{"compound": "RuO4 on Ru(10-15) with 8.9 preadsorbed CO per nm²", "system": "1.35 nm² of surface per periodic cell", "method": "r2SCAN+rVV10//rev-vdW-DF2", "remark": "the same calculation in rev-vdW-DF2 missed its lab check on clean surfaces; the layer rearranges into a higher form than its reference, and a lower one may exist; it may split as it lands; the search may have missed a lower arrangement of the layer", "weakening of adsorption relative to the clean surface (positive if weaker) [eV]": 2.25}
{"compound": "NO/Mo(110) with 2.3 EtCp nm⁻² preadsorbed", "system": "1.75 nm² of surface per periodic cell", "method": "rev-vdW-DF2", "remark": "this method missed its lab check on clean surfaces; the clean surface's cell may differ in width", "weakening of adsorption relative to the clean surface (positive if weaker) [eV]": 0.07}